First-principles data

At the DFT-r2SCAN level, Ag2ScAlO4 (P-3m1) (at 600 K) shows a third-order force as a percentage of the second-order force for classical thermal displacements of 23, a percentage of the inverse lifetime of heat-carrying phonons due to four-phonon collisions of 18 and a percentage of κ_lat carried by phonon coherences of 5.
At the DFT-r2SCAN level, Na₂LiAlP₂ (No. 64) (calculated at 300 K) shows a third-order force as a percentage of the second-order force for classical thermal displacements of 22, a percentage of the inverse lifetime of heat-carrying phonons due to four-phonon collisions of 12 and a percentage of κ_lat carried by phonon coherences of 11.
At the DFT-r2SCAN level, BaSb₂O₆ (No. 162) (calculated at 600 K) shows a third-order force as a percentage of the second-order force for classical thermal displacements of 18, a percentage of the inverse lifetime of heat-carrying phonons due to four-phonon collisions of 12 and a percentage of κ_lat carried by phonon coherences of 7.
According to r2SCAN+rVV10, CdIn2SnAs4 (I-42m) (at 300 K) has a third-order force as a percentage of the second-order force for classical thermal displacements of 19, a percentage of the inverse lifetime of heat-carrying phonons due to four-phonon collisions of 24 and a percentage of κ_lat carried by phonon coherences of 1.